DFT results

Formula  Space group  Case  Method  Remark  Result
TiSi2 (titanium disilicide)  Fddd, no. 70  Re dopant on a Si site  optB86b-vdW on r2SCAN geometries  not checked against measurements  heat of solution of rhenium (references: bulk Re and bulk Si) 1.68 eV
an extra Ti atom in organosilicate glass (SiCOH) with one methyl group to each Si  -  charge +1, Fermi level at mid-gap, mean over cells' lowest sites  PBEsol on r2SCAN geometries  not checked against measurements; the glass is a bond-switching model  heat of solution relative to bulk Ti 2.16 eV; solution energy relative to an isolated Ti atom -3.67 eV
Ta2C (tantalum hemicarbide)  P-3m1, no. 164  Ga dopant on a C site  DFT-r2SCAN  not checked against measurements  solution energy of Ga relative to bulk Ga and diamond 5.71 eV
NbAl3 (niobium trialuminide)  I4/mmm, no. 139  Ge dopant on an Al site, lowest of the nonequivalent sites, elemental-reference or zero-vacancy-energy bounds for the rich limits, equilibrium with other compounds disregarded  optB86b-vdW on r2SCAN geometries  not checked against measurements  solution energy of Ge under Nb-rich conditions, relative to bulk Ge -0.17 eV; solution energy of Ge under Al-rich conditions, relative to bulk Ge 0.39 eV
Pd2Si (palladium silicide)  P-62m, no. 189  Ni dopant on a Si site, most stable of the symmetry-inequivalent sites  optB86b-vdW on r2SCAN geometries  not checked against measurements  heat of solution of nickel (references: bulk Ni and bulk Si) 2.16 eV
Zr (zirconium)  P6_3/mmc, no. 194  substitutional Pd  RPBE on r2SCAN geometries  not checked against measurements  heat of solution of Pd from bulk palladium -0.60 eV
added Ir atom in hydrogenated amorphous silicon carbide with 42% H (SiC:H)  -  total charge +1, EF halfway between the band edges, sample mean over cells with the metal at each cell's lowest-energy site  r2SCAN+rVV10 on r2SCAN geometries  not checked against measurements; the glass is a bond-switching model  heat of solution relative to bulk Ir 1.68 eV; solution energy relative to an isolated Ir atom -5.89 eV
TaTiN2  I4_1/amd, no. 141  Pd interstitial defect, alloy with ordered site occupancies  PBEsol on r2SCAN geometries  not checked against measurements  heat of solution of Pd from bulk palladium 9.05 eV
AlSc  Pm-3m, no. 221  Ag dopant on a Sc site, element-rich limits at μi = μi(pure element) or where a vacancy formation energy reaches zero, other compounds neglected  PBEsol on r2SCAN geometries  not checked against measurements  solution energy of Ag under Sc-rich conditions, relative to bulk Ag 0.82 eV; solution energy of Ag under Al-rich conditions, relative to bulk Ag -0.12 eV
amorphous SiO2 of ordinary density, built by bond switching  -  one NO molecule, at one cell's lowest site, centred 3.2 Å from the nearest atom of the undisturbed glass, closest contact O to O 3.16 Å  PBE0-D3(BJ) on r2SCAN+rVV10 geometries  not checked against measurements; the glass is a bond-switching model; the search can miss sites where the gas takes an electron or reacts  solution energy E_sol (gas-phase reference, negative = bound) -0.29 eV
AlOs  Pm-3m, no. 221  La dopant on an Al site  PBEsol on r2SCAN geometries  not checked against measurements  heat of solution of lanthanum (references: bulk La and bulk Al) 3.56 eV
WSi2 (tungsten disilicide)  I4/mmm, no. 139  Ga dopant on a W site, element-rich limits at μi = μi(pure element) or where a vacancy formation energy reaches zero, other compounds neglected  RPBE on r2SCAN geometries  not checked against measurements; may not be converged with the cell's size  solution energy of Ga under W-rich conditions, relative to bulk Ga 4.20 eV; solution energy of Ga under Si-rich conditions, relative to bulk Ga 3.29 eV
an extra Co atom in amorphous WO3  -  charge +3, Fermi level at mid-gap, mean over cells' lowest sites  DD-PBE0 on r2SCAN geometries  not checked against measurements; a learned potential made the glass; the glass settled further in some cells  solution energy relative to an isolated Co atom -7.24 eV
an extra Rb atom in porous organosilicate glass (SiCOH) with two methyl groups to three Si  -  charge 0, mean over cells' lowest sites  PBEsol on r2SCAN geometries  not checked against measurements; the glass is a bond-switching model; charge or spin leaves the guest in some cells  heat of solution relative to bulk Rb 0.41 eV; solution energy relative to an isolated Rb atom -0.42 eV
MoSi2 (molybdenum disilicide)  I4/mmm, no. 139  Ga dopant on a Si site, element-rich limits at μi = μi(pure element) or where a vacancy formation energy reaches zero, other compounds neglected  optB86b-vdW on r2SCAN geometries  not checked against measurements; may not be converged with the cell's size  solution energy of Ga under Mo-rich conditions, relative to bulk Ga -0.21 eV; solution energy of Ga under Si-rich conditions, relative to bulk Ga 0.48 eV
TaB2 (tantalum diboride)  P6/mmm, no. 191  Na dopant on a Ta site  PBEsol on r2SCAN geometries  not checked against measurements  heat of solution of sodium (references: bulk Na and bulk Ta) 1.33 eV
RhSi  Pnma  Ar trapped at a vacancy of Rh, Ar next to 3 Rh and 5 Si, host Si displaced off the lattice sites, including the vacancy's formation, Ar taken from Ar gas, removed Rh referred to the pure element  RPBE on rescaled r2SCAN geometries  not checked against measurements  solution energy without ZPE correction 8.49 eV; heat of solution with the ZPE correction calculated in r2SCAN 8.53 eV
HfB2 (hafnium diboride)  P6/mmm, no. 191  Li interstitial defect  RPBE on r2SCAN geometries  not checked against measurements; may not be converged with the cell's size  heat of solution of Li from bulk lithium 6.57 eV
ZrB2 (zirconium diboride)  P6/mmm, no. 191  Sb dopant on a B site, element-rich limits at μi = μi(pure element) or where a vacancy formation energy reaches zero, other compounds neglected  RPBE on r2SCAN geometries  not checked against measurements; may not be converged with the cell's size  solution energy of Sb under Zr-rich conditions, relative to bulk Sb 5.97 eV; solution energy of Sb under B-rich conditions, relative to bulk Sb 7.47 eV
Hf  P63/mmc  Y on Hf's site  PBEsol on r2SCAN geometries  not checked against measurements  heat of solution of Y from bulk yttrium 0.40 eV
PtAl2 (platinum dialuminide)  Fm-3m, no. 225  Mg dopant on a Pt site, element-rich limits at μi = μi(pure element) or where a vacancy formation energy reaches zero, other compounds neglected  optB86b-vdW on r2SCAN geometries  not checked against measurements  solution energy of Mg under Pt-rich conditions, relative to bulk Mg 3.87 eV; solution energy of Mg under Al-rich conditions, relative to bulk Mg 1.21 eV
Fe (iron)  Im-3m, no. 229  Cl–vacancy complex, ferromagnetic host, chlorine adjacent to 14 iron atoms, counting the energy to form the vacancy, supplied by HCl giving off H2  RPBE  not checked against measurements  solution energy without ZPE correction 3.56 eV; ZPE-corrected solution energy 3.52 eV
interstitially incorporated Li in amorphous TeO2  -  total charge +1, EF halfway between the band edges, sample mean over cells with the metal at each cell's lowest-energy site  PBEsol on r2SCAN geometries  not checked against measurements; a learned potential made the glass  heat of solution relative to bulk Li -2.80 eV; solution energy relative to an isolated Li atom -4.48 eV
HfN  Fm-3m  interstitial V  PBEsol on r2SCAN geometries  not checked against measurements  heat of solution of V from bulk vanadium 8.54 eV
TiSi  Pnma  Mn on Si's site  RPBE on r2SCAN geometries  not checked against measurements  heat of solution of manganese (references: bulk Mn and bulk Si) 1.80 eV
ZrSi2  Cmcm  F trapped at a vacancy of Si, the lowest of the inequivalent Si sites, F next to 2 Zr and 3 Si, including the vacancy's formation, F taken from HF with release of H2, removed Si referred to the pure element  PBEsol on rescaled r2SCAN geometries  not checked against measurements  solution energy without ZPE correction 1.54 eV; heat of solution with the ZPE correction calculated in r2SCAN 1.47 eV
Au (gold)  Fm-3m, no. 225  substitutional Fe  DFT-r2SCAN  not checked against measurements  heat of solution of Fe from bulk iron 0.39 eV
ZrN  Fm-3m  La on Zr's site, rich limits set by the pure elements or spontaneous vacancies, ignoring other compounds  RPBE on r2SCAN geometries  not checked against measurements  solution energy of La under Zr-rich conditions, relative to bulk La 1.46 eV; solution energy of La under N-rich conditions, relative to bulk La -0.51 eV
interstitially incorporated Rh in amorphous MgAl2O4  -  total cell charge 0, mean over cells of the lowest-energy site  HSE06 on r2SCAN geometries  not checked against measurements; a learned potential made the glass  solution energy relative to an isolated Rh atom -1.38 eV
NiSi2 (nickel disilicide)  Fm-3m, no. 225  Ta dopant on a Ni site  RPBE on r2SCAN geometries  not checked against measurements  heat of solution of tantalum (references: bulk Ta and bulk Ni) 2.67 eV
NbN (niobium nitride)  P-6m2, no. 187  K dopant on a Nb site  RPBE on r2SCAN geometries  not checked against measurements; a structure wasn't relaxed in its final electronic state  heat of solution of potassium (references: bulk K and bulk Nb) 6.67 eV
Ta4N3  I4/mmm, no. 139  Ge dopant on a N site, defect rock-salt structure with ordered vacancies, lowest of the crystallographically distinct sites  PBEsol on r2SCAN geometries  not checked against measurements  defect formation energy of dissolved Ge, chemical potentials set by bulk Ge and N2 6.28 eV